Calculated properties

Crystal	Space group	Case	Method	Remark	Largest single-site spin moment (m_max) [Bohr magnetons]
Ir1 Mn3	Pm-3m	(111) face, 6.2 Å thick film	PBEsol+SOC	doubtful: the cells may be in different spin or electronic states, so their differences needn't come from the stated change	1.765
Mo1 S2 Ta1 Te2	P3m1	-	HSE06	-	0.440
Ag3 As2 Cs1 Rb2	R-3m	neutral missing As atom, 32-atom supercell	r²SCAN0	-	0.045
K2FeGeTe4	I-42m	-	PBEsol	-	3.241
F1 H1 Ni1 O1	R3m	-	PBEsol	-	1.600
wolframite-type MgWO₄	-	O-site Br (next to 1 W), 1 in every 16 substituted	r2SCAN	doubtful: differences from other cells or methods may come from unequal k-meshes, smearings or other settings	0.423
F8 Mg2 Ni1 Zn1	P-1	-	HSE06	-	1.797
Br6 Cs2 U1	Fm-3m	(111) face, 19.1 Å thick film	MGGAC	-	2.057
Ba1 Mn1 O6 W1	P312	(11-20) face, 10.2 Å thick film	PBEsol	-	2.509
tetragonal SrTiO3	I4/mcm	W substituting for Sr, 1 in 8	EV93	doubtful: differences from other cells or methods may come from unequal k-meshes, smearings or other settings	2.045
Mg1 Mn1 O2	C2/m	-	PBEsol	-	4.218
CeAgGe	-	(11-20) film, about 9 Å thick, with Nd for the outermost Ce	PBEsol	-	3.384